Zr3VC4 (space group Pm-3m, cubic)
functional: r²SCAN
cell length a: 4.597 Å
D_calc: 6.369 g/cc
mean NN distance: 2.299 Å
shortest Zr–neighbor distance in the first coordination shell: 2.299 Å
maximum first-shell bond length around zirconium: 2.299 Å